{"formula": "beta-Si3N4", "sg": "P63/m", "case": "interstitial Au, charge 0, spin 1/2, about C3h symmetry, nucleus: N with 3 Si at 1.75 to 1.77 Å, 2.54 Å from the atom with the most spin, mean of 3 alike", "xc": "HSE06 hybrid DFT", "isotropic hyperfine parameter A_iso of ¹⁴N [MHz]": 11.8, "¹⁴N dipolar HFCC A_dip (A∥ = A_iso + 2A_dip) [MHz]": 4.49, "¹⁴N nuclear quadrupole coupling constant [MHz]": -1.82, "quadrupolar asymmetry parameter ηQ": 0.01, "net unpaired spin inside the atomic Voronoi polyhedron [electrons]": 0.084, "integrated s spin density inside the atomic PAW sphere [electrons]": 0.005}
{"formula": "wurtzite gallium(III) nitride", "case": "Li_Ga, charge +1, spin 3/2, about Cs symmetry, nucleus: N with 3 Ga at 1.95 Å and 1 Li at 2.20 Å, with the most spin, mean of 3 alike", "xc": "r²SCAN on HSE06 geometries", "remark": "a lower, rearranged state exists; the ground state is unsure; in a test radical the isotropic part was over 25% off the all-electron value", "isotropic hyperfine parameter A_iso of ¹⁴N [MHz]": 12.3, "¹⁴N dipolar HFCC A_dip (A∥ = A_iso + 2A_dip) [MHz]": 8.44}